Calculated properties

Within PBEsol on HSE06 geometries, an Al–Cr defect pair (Al_Si–Crᵢ) in diamond cubic Si (charge +1, spin 2, about Cs symmetry, nucleus: Si with 4 Si at 2.33 to 2.42 Å and 1 Cr at 2.53 Å, 2.53 Å from the atom with the most spin, mean of 2 alike) (remark: the isotropic part lacks core polarization) is found to have an isotropic part of the ²⁹Si hyperfine tensor of 5.21 MHz and a ²⁹Si anisotropic HFCC A_aniso (A∥ = A_iso + 2A_aniso) of 1.17 MHz.